{"formula": "Hf3MnAl3Ge2 (hafnium manganese aluminum germanide)", "sg": "P-62m", "xc": "r²SCAN", "density of states at the Fermi level [per eV per atom]": 0.36}
{"formula": "Ca4Ta2O9 (calcium tantalum oxide)", "sg": "P21/c", "xc": "r²SCAN", "first-neighbor distance r(Ta–O) [Å]": 1.91, "first-neighbor distance r(Ca–O) [Å]": 2.26}
{"formula": "intermetallic Mg2RuIn", "sg": "Immm", "xc": "r²SCAN", "first-neighbor distance r(Mg–Ru) [Å]": 2.70, "first-neighbor distance r(Ru–In) [Å]": 2.81}
{"formula": "YbFe2Si2", "sg": "I4/mmm", "xc": "r²SCAN", "hyperbolic window width [eV]": 0.00, "average interband dielectric loss factor ε″ over the 800–2500 nm band": 33}
{"formula": "Magnéli phase V5O9", "xc": "r²SCAN+U", "average net Bader charge per V atom [e]": 2.11, "average net Bader charge per O atom [e]": -1.17}
{"formula": "Rb2S2O3·H2O", "sg": "C2/m", "xc": "r²SCAN shifted to the HSE06 gap", "index of refraction along b at a wavelength of 589 nm": 1.63, "refractive index for 589 nm light polarised at an angle of 3° to the a-axis": 1.67, "n (λ = 589 nm, E nearly ⊥ ab)": 1.76}
{"formula": "intermetallic La12Ni5Ga", "sg": "Immm", "xc": "r²SCAN", "mean Bader atomic volume of lanthanum [Å3]": 29.3, "mean Bader atomic volume of nickel [Å3]": 23.8, "mean Bader atomic volume of gallium [Å3]": 40.4}
{"formula": "Cu3BS4", "sg": "I-42m", "xc": "r²SCAN", "first-neighbor distance r(B–S) [Å]": 1.93, "first-neighbor distance r(Cu–S) [Å]": 2.25}
{"formula": "Ca2CuSb2 (calcium copper antimonide)", "sg": "Cmc21", "xc": "r²SCAN+rVV10", "colour parameter L*": 60, "CIELAB a*": -3, "colour coordinate b*": -13, "C* value in CIELAB color space": 14}
{"formula": "B3N3H6Cl6", "sg": "Pnma", "xc": "r²SCAN+rVV10", "energy offset between the first and second valence bands [eV]": 0.00}
{"formula": "ScRhGe (scandium rhodium germanide)", "sg": "Ima2", "xc": "r²SCAN", "first-neighbor distance r(Rh–Ge) [Å]": 2.51, "first-neighbor distance r(Sc–Ge) [Å]": 2.73}
{"formula": "SrRhPuO6", "sg": "P-31c", "xc": "r²SCAN", "absolute local spin moment on Pu including SOC [μB]": 1.19}
{"formula": "RbTlCdSe2 (rubidium thallium cadmium selenide)", "sg": "C2/m", "xc": "r²SCAN+rVV10", "Cd-site Vzz [×10²¹ V/m²]": -3.70, "cadmium electric field gradient (EFG) asymmetry parameter": 0.86}
{"formula": "In4SbSe3", "sg": "I4/mmm", "xc": "r²SCAN+rVV10", "volume-normalized absorption cross section of a small nanosphere in water (400–700 nm) [μm²/μm³]": 13, "volume-normalized absorption cross section of a small nanosphere in water (700–1350 nm) [μm²/μm³]": 12}
{"formula": "Sr2RhAuAl4", "sg": "Amm2", "xc": "r²SCAN", "Rh-site Vzz [×10²¹ V/m²]": 7.89, "rhodium electric field gradient (EFG) asymmetry parameter": 0.20}
{"formula": "intermetallic Y2Sc3Ni2", "sg": "C2/m", "xc": "r²SCAN", "density of states at the Fermi level [per eV per atom]": 1.05}
{"formula": "Rb2AuGaH6 (rubidium gold gallium hydride)", "sg": "Cm", "xc": "r²SCAN", "magnitude of e²qQ/h at the Ga site [MHz]": 5.73, "maximum gallium nuclear quadrupole resonance (NQR) frequency [MHz]": 3.09}
{"formula": "LaYRhCu", "sg": "Amm2", "xc": "r²SCAN", "bulk modulus B [GPa]": 72}
{"formula": "Na6NiCl8 (sodium nickel chloride)", "sg": "Fm-3m", "xc": "r²SCAN+U", "volume per atom [Å³ per atom]": 22.8}
{"formula": "C14H10CuO4", "sg": "P21/c", "xc": "r²SCAN+rVV10", "first-neighbor distance r(H–C) [Å]": 1.08, "first-neighbor distance r(C–O) [Å]": 1.29, "first-neighbor distance r(Cu–O) [Å]": 1.90}
{"formula": "CaNi4Sb12 (calcium nickel antimonide)", "sg": "Im-3", "xc": "r²SCAN", "real part ε1 of the complex permittivity for 633 nm light": -1.5, "absorptive part ε2 of the complex permittivity for 633 nm light": 25}
{"formula": "Y3GaS2 (yttrium gallium sulfide)", "sg": "Immm", "xc": "r²SCAN", "average net Bader charge per Y atom [e]": 1.72, "average net Bader charge per Ga atom [e]": -1.95, "average net Bader charge per S atom [e]": -1.61}
{"formula": "Ba4YIr3O12", "sg": "C2/m", "xc": "r²SCAN", "Y-site Vzz [×10²¹ V/m²]": 0.98, "yttrium electric field gradient (EFG) asymmetry parameter": 0.14}
{"formula": "intermetallic Hf3FeRh2", "sg": "P4/mmm", "xc": "r²SCAN", "ΔEf [eV per atom]": -0.66}